formula; space group; system; method; tensile strain at the peak stress [%]
Ru2TaSb; I4/mmm; along: 0 0 1; r²SCAN; 48